Calculated properties

MACE-MPA-0 (machine-learned potential) run on Mg₂GaAl₃O₈ (magnesium gallium aluminum oxide) (#12) finished: formation energy = -2.87 eV/atom
DFT (LDA) run on ZrAgGe (zirconium silver germanide) (#139) (remark: doubtful: it includes the strain energy of another functional's geometry) finished: formation energy = -0.57 eV/atom
revPBE run on 4H-germanium carbide (#186), started as P63mc (form 1) (remark: doubtful: it includes the strain energy of another functional's geometry) finished: formation energy = 0.50 eV/atom
DFT (LDA) run on ZrPtS4 (P2/m) (remark: doubtful: it includes the strain energy of another functional's geometry) finished: formation energy = -1.00 eV/atom
PET-OMat-S (machine-learned potential) run on VW2GeSi5 (I4mm) finished: formation energy = -0.30 eV/atom
MACE-MPA-0 (machine-learned potential) run on TiZrCaBaO₆ (#216) finished: formation energy = -3.25 eV/atom
DFT-PBE run on Pt₂SiGe (#26) finished: formation energy = -0.55 eV/atom
DFT-PBEsol run on YScGaN₃ (yttrium scandium gallium nitride) (#8) finished: formation energy = -1.29 eV/atom